Simulation summary

[PBEsol] monoclinic K₂CaSn₂S₄ (#12), +3.6% (100) biaxial strain, out-of-plane dimension fixed: lowest optical phonon at the zone centre (negative if imaginary) = 41.54 cm⁻¹
[r2SCAN] tetragonal ordered RuRh₂In₂.₅Ga₀.₅ (#107): lowest optical phonon at the zone centre (negative if imaginary) = 74.36 cm⁻¹
[r2SCAN] orthorhombic CsNiH (#63), in the unit cell of FrNiH: lowest optical phonon at the zone centre (negative if imaginary) = 36.48 cm⁻¹
[PBEsol0] tetragonal BaSrCa₂Sb₂O (#107), (001) biaxial strain, ε = -2.4%: lowest optical phonon at the zone centre (negative if imaginary) = 66.39 cm⁻¹
[r2SCAN] rhombohedral CoAuAg₂ (#160), in the unit cell of PtAuAg₂: lowest optical phonon at the zone centre (negative if imaginary) = 36.00 cm⁻¹
[r2SCAN] tetragonal VPd₂Au (#123), -0.75% uniaxial deformation along [100]: lowest optical phonon at the zone centre (negative if imaginary) = 68.82 cm⁻¹
[HSE06+D3(BJ)] α-NSe, at 2 GPa: lowest optical phonon at the zone centre (negative if imaginary) = 46.38 cm⁻¹
[PBEsol] tetragonal ordered Sr₀.₂₅Ca₀.₇₅S (#123), +0.75% uniaxial deformation along [110]: lowest optical phonon at the zone centre (negative if imaginary) = 72.51 cm⁻¹, mean electronic relative permittivity = 5.099, long-wavelength refractive index (mean over directions) = 2.258